First-principles data

r²SCAN on r²SCAN+rVV10 geometries gives a surface O atom (bonded to 2 Al; 3.7 Å below the adsorbate-free surface's top heavy atom) beside reacted EtOH (split into C2H5O (on Al) and H (on O)) on bare amorphous Al2O3 (coverage 0.90 per nm²) (remark: one small patch, and a learned potential made the glass; other products may be lower) a net Bader charge of the oxygen atom in the ground state of -1.63 e and an atoms-in-molecules (AIM) charge on O with the core vacancy present and its charge counted of -0.90 e.